formula & space group & case & measured & method & remark & result \\
\hline
TiIrSi & Pnma, orthorhombic & at 15 GPa & - & r²SCAN & - & reflectivity at 589 nm 52.00 %; refractive index n (λ = 589 nm) 3.644; extinction coefficient at 589 nm 2.967; refractive index n (λ = 193 nm) 2.013; extinction coefficient at 193 nm 2.183 \\
Zn4GeTeSe4 & I4/m, tetragonal & - & - & HSE & doubtful: it includes the strain energy of another functional's geometry & ΔEf -0.41 eV atom⁻¹ \\
Sc6CSb & R-3, rhombohedral & - & - & HSE & - & volume 21.4 Å^3/atom \\
Ag8In & I4/mmm, tetragonal & - & - & r²SCAN & - & volume 17.8 Å^3/atom \\
CdAl4SbAs3Se & Pm & +1.5% biaxial strain in the (100) plane & - & HSE & - & computed bandgap energy 1.52 eV \\
In2Al4P3Sb3 & P3m1, trigonal & - & - & HSE & - & computed bandgap energy 0.28 eV \\
CB4Cl6O & R3m, rhombohedral & +1.5% shear, axes [11-20] and [0001] & - & PET-OMAD-S+D3(BJ) (machine-learned potential) & - & E(ε) − E(0) -0.033 meV per atom; tangential stress 0.022 GPa \\
Sn2SeTe & - & sheet, on the lattice of Ge2SeTe & - & rev-vdW-DF2 & - & avg. NN distance rNN 2.878 Å; geometric thickness (center to center of the outermost atoms) 9.221 Å; average distance from the Sn site to its first coordination shell 2.919 Å \\
Hg2Li2SrP2 & R-3m, rhombohedral & - & - & HSE & - & density of states within about 0.2 eV of the Fermi energy 0.467 states/eV per atom \\
Pb3SSe2 & C2/c, monoclinic & - & - & PET-OMAD-S (machine-learned potential) & - & polycrystalline shear modulus in the Voigt-Reuss-Hill approximation 23.03 GPa; Hill Young's modulus EH 59.70 GPa; Poisson's ratio (Hill) 0.296; polycrystalline longitudinal sound velocity 3.120 km s⁻¹; speed of sound (shear waves, polycrystal) 1.680 km s⁻¹; Debye temperature ΘD from the average sound velocity 184.9 K \\
GaAlN2 & Cm, monoclinic & -1.6% (001) biaxial strain & - & DFT-LDA & - & computed lowest direct band-gap energy E_dir 3.214 eV \\
FeCoAl & P63/mmc & - & - & r²SCAN & - & density of states within about 0.2 eV of the Fermi energy 0.662 states/eV per atom; DOS spin polarization near EF -44.94 %; maximum atom-resolved spin moment 2.772 μ_B \\
Ti3Co4 & I4/mmm, tetragonal & - & - & EAM (force field) & - & lowest optical phonon frequency at Γ (imaginary shown as negative) 102.9 cm⁻¹ \\
CoPtNi3Al5 & I4mm, tetragonal & +3% (001) biaxial strain & - & MGGAC & - & density of states within about 0.4 eV of the Fermi energy 0.508 states/eV per atom \\
Rb2LiNiF6 & Fm-3m, cubic & FM ordering & - & DFT-LDA & - & volume 12.4 Å^3/atom \\
CuZnBi & Cmcm, orthorhombic & - & - & r²SCAN+rVV10 & - & volume 20.2 Å^3/atom \\
Ce2CuRuSi2 & P-4m2, tetragonal & +1.5% biaxial strain parallel to (001), zero out-of-plane strain & - & r²SCAN & - & net magnetization 0.46 μB/atom \\
CaZn2O3 & P3m1, trigonal & at 12 GPa & - & HSE06@PBE & - & computed bandgap energy 3.14 eV \\
BaPbHgO2I2 & Cm, monoclinic & - & - & MACE-MPA-0+D3(BJ) (machine-learned potential) & - & volume 27.6 Å^3/atom \\
CTe2 & P42/mnm, tetragonal & - & - & evGW0@r²SCAN & - & computed bandgap energy 2.16 eV \\
SnCdSSe & P2/m, monoclinic & - & - & MACE-MPA-0 (machine-learned potential) & - & volume 24.5 Å^3/atom \\
Li2InICl2 & I-42m, tetragonal & - & - & GGA-PBEsol & without LO-TO splitting & maximum zone-center phonon frequency (no LO-TO splitting) 396 cm⁻¹ \\
Mg6SnSiNF & F-43m, cubic & - & - & r²SCAN & - & volume 16.4 Å^3/atom \\
Sr3CoZnO6 & R-3c, rhombohedral & FM ordering & - & r²SCAN & - & density of states within about 0.4 eV of the Fermi energy 0.266 states/eV per atom; DOS spin polarization near EF -95.23 %; maximum atom-resolved spin moment 0.759 μ_B \\
Pd2AuTl & P42/mmc, tetragonal & - & - & DFT-LDA & doubtful: it includes the strain energy of another functional's geometry & total energy with respect to the Fm-3m-ordered phase 32.40 meV per atom \\
Y2ScGaN4 & C2, monoclinic & - & - & GGA-PBEsol & - & conduction-band effective mass 0.22 m_0 \\
Pb3MoO6 & C2/m & -1% biaxial strain in the (001) plane & - & r²SCAN & - & directionally averaged hole effective mass (harmonic mean) 0.580 m_0; median photon energy hν for optical transitions 4.634 eV; E(ε) − E(0) 1.395 meV per atom; average in-plane normal stress (+ tensile, − compressive) -1.315 GPa \\
Sc5Ag4In & P4/mmm & - & - & HSE & doubtful: it includes the strain energy of another functional's geometry & ΔEf -0.34 eV atom⁻¹ \\
In5N2PAs2 & R3m, rhombohedral & - & - & r²SCAN & - & volume 22.4 Å^3/atom \\
ScInS2 & P63/mmc, hexagonal & +0.5% (10-10) biaxial strain & - & PET-OMAD-S (machine-learned potential) & - & volume 21.6 Å^3/atom \\
Bi2GeO5 & Cmc21, orthorhombic & +3% biaxial strain parallel to (001), zero out-of-plane strain & Bi2GeO5 (orthorhombic, Cmc21): optical gap = 3.35 eV (powder, nanostructure, from absorption edge near 370 nm, nanosheet microflowers, UV-vis diffuse reflectance) & HSE & - & computed lowest direct band-gap energy E_dir 3.816 eV \\
CuCo2IO6 & R3 & - & - & GGA-PBEsol & - & net magnetization 0.39 μB/atom \\